DFT results

Formula & Space group & Case & Functional & Remark & Result \\
\hline
bare (001) surface of C54-TiSi$_2$ & - & B atom (bonded to 4 H and B, and to Ti of the surface) of intact adsorbed B2H6, coverage = 0.64/nm2 & RPBE ΔSCF on r2SCAN+rVV10 geometries & not checked against measurements; the thin slab distorts; the surface is metastable, as it has a lower form; at best metastable, as a reacted form is lower & B 1s core-level shift (CLS) referenced to B with 4 H and one B as neighbors in the free B$_2$H$_6$ molecule, with the surface's pre-adsorption work function added -3.30 eV \\
zinc-blende BAs & - & antisite As on the B sublattice, charge +2, atom: B with 4 As at 2.05 to 2.07 Å, 3.4 Å from the defect & PBEsol ΔSCF on r2SCAN geometries & such values missed their lab check, which had only other elements & E$_B$(B 1s) − E$_B$(B 1s, perfect crystal) 0.84 eV \\
bare (100)-oriented silicon surface with asymmetric dimers in a primitive (2×2) pattern & - & B atom (in BCl2; bonded to 2 Cl, and to Si of the surface) of reacted BCl3 (split into BCl2 (on Si) and Cl (on Si)), coverage = 0.85/nm2 & r2SCAN ΔSCF on r2SCAN+rVV10 geometries & not checked against measurements; other products may be lower; less sure, as electrons probably drifted into a level that the hole pulls down & B 1s core-level shift with respect to B bound to 3 Cl atoms in gaseous BCl$_3$ -3.90 eV; B 1s final-state shift (screening part only) vs. B bonded to 3 Cl in BCl$_3$(g) -2.93 eV \\
α-quartz SiO$_2$ & - & B substituting for Si paired with Zr substituting for Si, charge -1, atom: B with 4 O at 1.46 to 1.49 Å, part of the defect & HSE06 ΔSCF on r2SCAN geometries & such values missed their lab check, which had only other elements & B 1s BE shift referenced to the boron-on-silicon defect with charge -1 -0.38 eV \\
4H-SiC & - & B substituting for C paired with F substituting for C, 4H polytype, charge +2, on the C site with 4 Si at 1.89 Å and the C site with 4 Si at 1.88 to 1.90 Å, atom: B with 4 Si at 1.84 to 1.97 Å, part of the defect & HSE06 ΔSCF on r2SCAN geometries & such values missed their lab check, which had only other elements & B 1s BE shift referenced to the boron-on-silicon defect with charge -1 -2.35 eV \\
wurtzite GaN & P63mc & As on N's site next to B on Ga's site, charge 0, atom: B with 3 N at 1.63 to 1.65 Å and 1 As at 2.02 Å, part of the defect & HSE06 ΔSCF on r2SCAN geometries & such values missed their lab check, which had only other elements & B 1s BE shift referenced to the boron-on-gallium defect with charge 0 -0.81 eV \\
fully oxygen-covered TiN(111), with the O adatoms extending the N sublattice and a third of them carrying H & - & B atom (bonded to 3 F, and to O of the surface) of intact adsorbed BF3, coverage = 1.08/nm2 & PBEsol ΔSCF on r2SCAN+rVV10 geometries & not checked against measurements; an idealized termination & B 1s CLS relative to B coordinated to 3 F in an isolated BF$_3$ molecule, with the pre-adsorption surface work function added -5.17 eV \\
clean RuAl(110) slab & - & B atom (bonded to 3 H, and to 2 Ru and Al of the surface) of intact adsorbed BH3, coverage = 1.00/nm2 & PBEsol ΔSCF on r2SCAN+rVV10 geometries & not checked against measurements; partly dissociated, with a bond stretched by over 18% & B 1s CLS relative to B coordinated to 3 H in an isolated BH$_3$ molecule, with the pre-adsorption surface work function added -4.28 eV \\